Computed values

formula & case & theory & remark & result \\
\hline
unpassivated InP(110) surface & reaction TiCl4 → TiCl3* + Cl* (dissociative adsorption), 1.47 nm² surface cell & rev-vdW-DF2//r2SCAN+rVV10 & not checked against measurements & binding energy before reaction (negative if bound) -0.99 eV; E_rxn (product vs. separated reactants) -1.05 eV \\
Si(100)-(2×1), with one OH and one H on each dimer, and every OH on the same side of the row & etch step (*Si)2(*SiH)Si(OH) + HBr(g) → (*Si)2(*SiH)SiBr + H2O(g) (HBr replacing OH), 1.18 nm² cell & RPBE//r2SCAN+rVV10 & not checked against measurements; a proton is already shared or passed in the adsorbed state; the surface is metastable, as it has a lower form & initial-state adsorption energy E_ads (negative values indicate binding) 0.12 eV \\
(0001) surface of fluorinated α-Al2O3, 10.2 F atoms/nm² & ligand transfer F* + CCl4 → Cl* + CFCl3, which hands Cl to a top Al atom (originally bonded to 2 O and 2 F), 1.37 nm² surface cell & RPBE//r2SCAN+rVV10 & not checked against measurements; the starting site has a lower form & initial-state adsorption energy E_ads (negative values indicate binding) 0.41 eV; reaction energy from the separated reactants to the separated products 0.03 eV; ΔE_rxn (separated reactants → adsorbed products, before desorption) 0.38 eV; E_des of the gaseous product -0.34 eV \\
amorphous Si3N4 with 4.3 NH2 and 4.3 NH per nm² & reaction NH2* + H2S → SH* + NH3 (surface group's replacement), 1.16 nm² cell & rev-vdW-DF2//r2SCAN+rVV10 & not checked against measurements; one patch of a glass that a learned potential made & initial-state adsorption energy ΔE_ads (negative if energetically favourable) -0.51 eV; ΔE_rxn (separated reactants → separated products, best site found) -0.22 eV \\
otherwise clean GaAs(110) & reaction AsH2C(CH3)3(g) + CH3* → AsHC(CH3)3* + CH4(g) (exchange with a surface group; the molecule's H atom bonds to the surface group's C atom, and the rest of the molecule stays on the surface) at a surface Ga atom, a neighbouring As bears H, 1.35 nm² cell & ωB97M-V//r2SCAN+rVV10 & not checked against measurements & binding energy before reaction (negative if bound) -1.14 eV; reaction energy from separated reactants to separated products -0.88 eV; reaction energy ΔE, separated reactants → separated products, at the most favorable site found -0.96 eV; ΔE_rxn from the separated reactants to the adsorbed products, prior to desorption -1.14 eV; product desorption energy 0.26 eV \\
low-cristobalite SiO2(101) carrying 4.9 single (Q³) SiOH groups per 100 Å² & reaction Si-O-H* + ZrCl4 → Si-O-ZrCl3* + HCl (next cycle's ligand exchange; following O-H* + SiCl4 → O-SiCl3* + HCl and then O-SiCl3* + H2O → O-SiCl2(OH)* + HCl and then O-SiCl2(OH)* + H2O → O-SiCl(OH)2* + HCl and then O-SiCl(OH)2* + H2O → O-Si(OH)3* + HCl; the grafted Si is bonded to one O of the surface), 1.63 nm² supercell & r2SCAN+rVV10 & not checked against measurements & initial-state adsorption energy ΔE_ads (negative if energetically favourable) -1.46 eV; reaction energy from separated reactants to separated products -0.55 eV; energy of the adsorbed products relative to the separated reactants, prior to desorption -0.92 eV; gaseous product desorption energy 0.37 eV \\
H-Ge(110) surface with each top Ge atom singly terminated & etch step (*Ge)(*GeH)2GeBr + HBr(g) → (*GeH)2GeBr2 + *GeH (HBr breaking the Ge-Ge back bond), 1.36 nm² surface cell & rev-vdW-DF2//r2SCAN+rVV10 & not checked against measurements & binding energy of the reactant to the surface (negative if bound) -0.23 eV; energy of reaction (infinitely separated reactants to product) -0.26 eV \\
clean InAs(001)-β2(2×4) & reaction Zn(CH3)2(g) → ZnCH3* + CH3* (dissociative adsorption; ZnCH3 goes to the As atom and CH3 to the In atom) at a threefold atom at the trench's edge and the dimer atom that it bears (bare In and bare As), 2.96 nm² surface cell & r2SCAN+rVV10 & not checked against measurements & binding energy before reaction (negative if bound) -0.86 eV; E_rxn (product vs. separated reactants) -0.99 eV \\
HfF4(100) & ligand transfer F* + AlCl2(CH3) → Cl* + AlFCl(CH3), which hands Cl to a top Hf atom (originally bonded to 6 F), 1.52 nm² surface cell & ωB97M-V//r2SCAN+rVV10 & not checked against measurements & initial-state adsorption energy E_ads (negative values indicate binding) -1.88 eV; reaction energy from the separated reactants to the separated products -0.01 eV; ΔE_rxn (separated reactants → adsorbed products, before desorption) -2.04 eV; E_des of the gaseous product 2.03 eV \\
bare m-HfO2(001) surface & etch step *HfBr + HBr(g) → *HfBr-Br + H (on 1 O), where Br is shared with Hf (HBr splitting its H-Br bond; once the site has reacted with 1 HBr), 1.06 nm² surface cell & RPBE//r2SCAN+rVV10 & not checked against measurements; the surface is metastable, as it has a lower form & initial-state adsorption energy E_ads (negative values indicate binding) 0.07 eV; product energy with respect to the separated reactants -0.01 eV \\
InN(0001) surface with hydrogen adatoms & reaction GaCl(g) + H* → GaHCl* (insertion in a surface bond) at a surface In atom, three-quarters of the surface atoms H-terminated, A = 1.30 nm² per cell & RPBE//r2SCAN+rVV10 & not checked against measurements & binding energy before reaction (negative if bound) -0.95 eV; E_rxn (product vs. separated reactants) -0.93 eV \\
clean GaP(110) slab & etch step XeF2(g) → F (on 1 Ga) + XeF (near the surface, with no covalent bond to it) (XeF2 breaking its Xe-F bond), 1.25 nm² surface cell & HSE06-D3(BJ)//r2SCAN+rVV10 & not checked against measurements & initial-state adsorption energy E_ads (negative values indicate binding) -0.60 eV; product energy with respect to the separated reactants -1.24 eV \\
hydroxylated β-Ga2O3(010), with 5.8 terminal OH and 5.8 bridging OH per nm² & reaction O-H* + ZnEt2 → O-ZnEt* + C2H6 (first ligand exchange), 1.37 nm² cell & rev-vdW-DF2//r2SCAN+rVV10 & not checked against measurements & initial-state adsorption energy ΔE_ads (negative if energetically favourable) -0.74 eV; reaction energy from separated reactants to separated products -1.84 eV; ΔE_rxn (separated reactants → separated products, best site found) -1.90 eV; energy of the adsorbed products relative to the separated reactants, prior to desorption -2.10 eV; gaseous product desorption energy 0.27 eV \\
ZrF4(100) in the β phase & ligand transfer F* + AlCl(CH3)2 → CH3* + AlFCl(CH3), which hands CH3 to a top Zr atom (originally bonded to 6 F; already with 1 CH3 in place of as many F), 1.54 nm² surface cell & HSE06-D3(BJ)//r2SCAN+rVV10 & not checked against measurements & initial-state adsorption energy E_ads (negative values indicate binding) -1.69 eV; ΔE_rxn (separated reactants → adsorbed products, before desorption) -0.62 eV; ΔE_rxn (separated reactants → separated products, lowest-energy surface configuration found) 0.60 eV \\
LaF3(0001) & ligand transfer F* + SiBr(CH3)3 → Br* + SiF(CH3)3, which hands Br to a top La atom (originally bonded to 9 F), 1.33 nm² surface cell & ωB97M-V//r2SCAN+rVV10 & not checked against measurements & initial-state adsorption energy E_ads (negative values indicate binding) -0.66 eV; reaction energy from the separated reactants to the separated products -0.70 eV; ΔE_rxn (separated reactants → adsorbed products, before desorption) -0.39 eV \\
monoclinic ZrO2(001) hydroxylated to 7.5 bridging OH/nm² & reaction O-AlMeCl* + H2O → O-AlCl(OH)* + CH4 (co-reactant's ligand exchange; following O-H* + AlMe2Cl → O-AlMeCl* + CH4; the grafted Al is bonded to two O and one OH of the surface), 1.07 nm² supercell & HSE06-D3(BJ)//r2SCAN+rVV10 & not checked against measurements & initial-state adsorption energy ΔE_ads (negative if energetically favourable) -0.96 eV; reaction energy from separated reactants to separated products -1.47 eV; ΔE_rxn (separated reactants → separated products, best site found) -1.83 eV; energy of the adsorbed products relative to the separated reactants, prior to desorption -1.76 eV; gaseous product desorption energy 0.29 eV \\